Calculated properties

compound	system	functional	remark	result
O vacancy occupied by a single H atom in amorphous In-Si-Zn-O (In:Si:Zn = 3:1:2)	site mean, EF set to the CBM, μ values = ½E(O2) and ½E(H2)	r²SCAN	a learned potential made the glass; not checked against measurements	defect formation energy, q = +1 2.95 eV
interstitial Ga near the interface of amorphous Al2O3 on amorphous InGaZn4O7	0.2 Å into the amorphous Al2O3 from interface 1, bonded to 4 O at charge +3, bonded to 3 O + 2 Zn at charge +1, Fermi level at the VBM of amorphous InGaZn4O7, against α-Ga	HISS	one site in one model; includes a wider rearrangement of the stack; the defect moves or rebonds away from this site; not converged with the cell's size; its depth differs with its charge; a hybrid's energy for a metal is a doubtful reference; not checked against measurements	formation energy (q = +3) -8.15 eV
interstitial H near the polar-face SiO2/4H-SiC interfaces, model 3	2.4 Å into the amorphous SiO2 from interface 2, the C face, (000-1), of 4H-SiC against SiO2, bonded to 1 O at charge +1, bonded to 1 O at charge -1, Fermi level at the VBM of 4H-SiC, against H2 molecules	HISS	one site in one model; includes a wider rearrangement of the stack; its rebonding leaves an atom further out short of a bond; involves a charge that breaks a bond of the interface's own; the H stays a proton, with its electrons on the stack's own atoms; not checked against measurements	formation energy (q = 0) 0.09 eV; formation energy (q = -1) 2.45 eV
Al vacancy in the near-interface region of Si3N4 on polar-face Al0.25Ga0.75N	3.9 Å into the Al0.25Ga0.75N from interface 2, the N face, (000-1), of Al0.25Ga0.75N against Si3N4, at a site bonded to 4 N, Fermi level at the VBM of Al0.25Ga0.75N, against fcc Al	r²SCAN	one site in one model; not checked against measurements	formation energy (q = +1) 8.54 eV; formation energy (q = 0) 9.11 eV; formation energy (q = -1) 10.23 eV
a Ga vacancy near the interface of Al2SiO5 on GaN(0001)	6.1 Å into the GaN from interface 1, the Ga face, (0001), of GaN against Al2SiO5, at a site bonded to 4 N, Fermi level at the VBM of GaN, against α-Ga	HSE06	one site in one model; a hybrid's energy for a metal is a doubtful reference; not checked against measurements	formation energy (q = 0) 7.86 eV; formation energy (q = -1) 9.28 eV; formation energy (q = -2) 11.12 eV; formation energy (q = -3) 13.39 eV
O adatom on O-precovered (17.7 per nm²), Si-terminated Mo3Si(110)	surface cell area 1.35 nm²	RPBE//rev-vdW-DF2	the same calculation in rev-vdW-DF2 missed its lab check on clean surfaces; the surface itself rearranges; the layer rearranges into a lower form than its reference; the layer has a lower arrangement that the search missed; may include a further rebuilding of the surface	formation energy ΔEf with respect to gaseous H2O and H2 -0.14 eV; adsorption energy relative to that on the clean surface (positive = destabilized) 0.12 eV
substitutional Si on an Ga site near the amorphous Al2O3/amorphous InGaZnO4 interface	0.3 Å into the amorphous InGaZnO4 from interface 2, at a site bonded to 5 O, Fermi level at the VBM of amorphous InGaZnO4, against Si and α-Ga	HSE06	one site in one model; not converged with the cell's size; a hybrid's energy for a metal is a doubtful reference; not checked against measurements	formation energy (q = +2) -5.71 eV
V_O near the orthorhombic HfO2(100)/amorphous SiO2 interface	1.8 Å into the orthorhombic HfO2 from interface 1, at a site bonded to 3 Hf, Fermi level at the VBM of orthorhombic HfO2, against O2 molecules	r²SCAN	one site in one model; not checked against measurements	formation energy (q = +1) 3.57 eV; formation energy (q = 0) 6.80 eV; formation energy (q = -1) 11.07 eV; formation energy (q = -2) 15.07 eV
V_Si near the interface of SiO2 on strain-relaxed Si0.25Ge0.75(001)	in Si0.25Ge0.75, 2.4 Å off interface 1, site with 2 Ge and 2 Si bonds, EF − E_VBM(Si0.25Ge0.75) = 0, Si as reservoir	r²SCAN	one site in one model; not checked against measurements	formation energy (q = 0) 2.99 eV
CH2OH/Ru(0001) precovered with dmpd at a density of 1.3 nm⁻²	1.59 nm² cell, dmpd: 2,4-dimethylpentadienyl	optB88-vdW//rev-vdW-DF2	the same calculation in rev-vdW-DF2 missed its lab check on clean surfaces	formation energy (gas-phase references: CH4, H2O, H2) 0.81 eV
SiCH3 on η2-CuAl(001) with mixed Al/Cu termination (cell axes ordered b < c < a)	-	r²SCAN+rVV10//rev-vdW-DF2	the same calculation in rev-vdW-DF2 missed its lab check	formation energy (gas-phase references: CH4, SiH4, H2) -0.13 eV
NH2 on Ir(111) with 7.8 preadsorbed CO per nm²	surface cell area 1.03 nm²	r²SCAN+rVV10//rev-vdW-DF2	the same calculation in rev-vdW-DF2 missed its lab check on clean surfaces; the layer rearranges into a higher form than its reference, and a lower one may exist	formation energy ΔEf with respect to gaseous NH3 and H2 -0.27 eV; adsorption energy relative to that on the clean surface (positive = destabilized) 0.34 eV
SiH3 adsorbed on Si-terminated MnP-type RhSi(011) (axes b < a < c) precovered with 4.4 PF3 per nm²	surface cell area 1.58 nm²	r²SCAN+rVV10//rev-vdW-DF2	the same calculation in rev-vdW-DF2 missed its lab check on clean surfaces	formation energy ΔEf with respect to gaseous SiH4 and H2 -0.61 eV
substitutional F at the O site in a-InGaZnO with In:Ga:Zn = 1:1:4	O site originally coordinated by Ga (1.82 Å) and two Zn (1.90, 1.94 Å), EF at the CBM, referenced to ½F2 and ½O2	HSE06	a learned potential made the glass; not checked against measurements; one site in one model	defect formation energy, q = +1 -0.58 eV
c-CH2CH2CH2CHCHCH on RuAl(110) with mixed Al/Ru termination	-	RPBE//rev-vdW-DF2	the same calculation in rev-vdW-DF2 missed its lab check	formation energy ΔEf with respect to gaseous CH4 and H2 6.28 eV
CF3C(O)2CHC(CF3)O adsorbed on Rh(100)	-	r²SCAN+rVV10//rev-vdW-DF2	the same calculation in rev-vdW-DF2 missed its lab check	formation energy referenced to gas-phase H2O, CH4, HF and H2 8.96 eV
Ta(HI)NI3 adsorbed on (10-11)-oriented ε-TaN terminated by nitrogen atoms	-	r²SCAN+rVV10//rev-vdW-DF2	the same calculation in rev-vdW-DF2 missed its lab check; some starts fell apart, so it may be short-lived	reaction energy to form it from solid tantalum and gaseous HI, NH3 and H2 -8.30 eV
CH3CHCH/D0_23-ZrAl3(110) (Al-terminated)	-	r²SCAN+rVV10//rev-vdW-DF2	the same calculation in rev-vdW-DF2 missed its lab check	formation energy ΔEf with respect to gaseous CH4 and H2 2.54 eV
a Si vacancy near the interface of HfO2/SiO2 on Si0.75Ge0.25(001) strained to Si	4.5 Å into the Si0.75Ge0.25 from interface 4, the lower (001) face of Si0.75Ge0.25 against SiO2, at a site bonded to 1 Ge + 3 Si, Fermi level at the VBM of Si0.75Ge0.25, against Si	HISS	one site in one model; includes a wider rearrangement of the stack; not converged with the cell's size; not checked against measurements	formation energy (q = +2) 4.08 eV; formation energy (q = +1) 3.78 eV; formation energy (q = -1) 4.51 eV; formation energy (q = -2) 5.57 eV
OOH on Mo(110) with 4.5 preadsorbed N(CH3)2 per nm²	surface cell area 1.12 nm²	RPBE//rev-vdW-DF2	the same calculation in rev-vdW-DF2 missed its lab check on clean surfaces	formation energy ΔEf with respect to gaseous H2O and H2 4.54 eV
gallium vacancy near the heterointerface of pseudomorphic Al0.5Ga0.5N grown on GaN(0001)	d = 3.6 Å into GaN from interface 1, the (0001) (Ga-polar) face of GaN against Al0.5Ga0.5N, 4-fold N coordination, Fermi level at the GaN valence-band maximum, vs. α-Ga	HSE06	one site in one model; the defect moves or rebonds away from this site; includes a wider rearrangement of the stack; a hybrid's energy for a metal is a doubtful reference; not checked against measurements	formation energy (q = +4) 5.10 eV
near-interface O vacancy in HfSiO4/Si(001)	2.9 Å into the amorphous HfSiO4 from interface 2, the lower (001) face of Si against HfSiO4, at a site bonded to 3 Hf, Fermi level at the VBM of Si, against O2 molecules	r²SCAN	one site in one model; includes a wider rearrangement of the stack; the carrier is trapped on other atoms nearby; not converged with the cell's size; not checked against measurements	formation energy (q = +1) 5.45 eV
single H trapped at an O vacancy in amorphous In–Sn–O with an In:Sn cation ratio of 9:1	site mean, EF set to the CBM, μ values = ½E(O2) and ½E(H2)	HISS	a learned potential made the glass; not checked against measurements; some of its traps are shallow in r2SCAN, and may ionise in a larger cell	defect formation energy, q = +1 3.03 eV
CH2 adsorbed on Al/Rh-terminated RhAl(110) precovered with 7.9 CH3 per nm²	1.01 nm² cell	rev-vdW-DF2	this method missed its lab check on clean surfaces	formation energy ΔEf with respect to gaseous CH4 and H2 1.96 eV; adsorption energy relative to that on the clean surface (positive = destabilized) 0.68 eV
interstitial oxygen near the interface between Si2N2O and Si(001)	0.6 Å within the Si at interface 2, 2 Si bonding partners in the 0 state and 2 Si in the -2 state, EF = VBM(Si), O2 molecule as reference	HSE06	one site in one model; its rebonding leaves an atom further out short of a bond; the defect moves or rebonds away from this site; not checked against measurements	formation energy (q = -2) 0.26 eV
extra hydrogen atom in an interstitial position near the boundary between Al2O3 (amorphous) and MoS2 (monolayer)	6.5 Å into the amorphous Al2O3 from interface 1, bonded to 1 O at charge +1, bonded to 2 Al at charge -1, Fermi level at the VBM of monolayer MoS2, against H2 molecules	HSE06+D3(BJ)	one site in one model; not checked against measurements	formation energy (q = +1) -1.96 eV
Cu(cyclo[CCHCHCHCH])(P(CH3)3) adsorbed on Al/Cu-terminated θ-CuAl2(101)	-	optB88-vdW//rev-vdW-DF2	the same calculation in rev-vdW-DF2 missed its lab check	reaction energy to form it from solid copper and gaseous CH4, PH3 and H2 5.99 eV
atomic H adsorbed on Al-terminated Ni2Al3(10-11)	-	r²SCAN+rVV10//rev-vdW-DF2	the same calculation in rev-vdW-DF2 missed its lab check	H2(g)-referenced formation energy -0.48 eV
near-interface O vacancy in GeO2/Ge(110)	0.3 Å into a-GeO2 from interface 1, 2 Ge neighbors (EF = E_VBM of Ge, μ set by O2 molecules)	r²SCAN	one site in one model; not checked against measurements	formation energy (q = 0) 2.49 eV
O vacancy close to the GaN(0001)/HfO2 interface	GaN(000-1)/a-HfO2, N face, interface 2, 1.9 Å into a-HfO2, site coordinated by 2 Hf, Fermi energy at the GaN valence-band edge, vs. O2 molecules	HISS	one site in one model; not checked against measurements	formation energy (q = +1) 2.44 eV; formation energy (q = 0) 6.28 eV; formation energy (q = -1) 10.20 eV; formation energy (q = -2) 14.49 eV
Ga_As defect near the Al2O3/In0.5Ga0.5As(001) interface with cation termination	2.6 Å into the In0.5Ga0.5As from interface 1, the upper cation-terminated (001) face of In0.5Ga0.5As against Al2O3, at a site bonded to 2 Ga + 2 In, Fermi level at the VBM of In0.5Ga0.5As, against α-Ga and grey As	HISS	one site in one model; includes a wider rearrangement of the stack; not converged with the cell's size; its depth differs with its charge; a hybrid's energy for a metal is a doubtful reference; not checked against measurements	formation energy (q = +2) 0.56 eV; formation energy (q = +1) 1.34 eV
O vacancy occupied by a single H atom in amorphous In-Ga-Sn-O (In:Ga:Sn = 1:1:1)	site mean, EF set to the CBM, μ values = ½E(O2) and ½E(H2)	HSE06 (relaxed in HSE06)	a learned potential made the glass; not checked against measurements	defect formation energy, q = +1 3.35 eV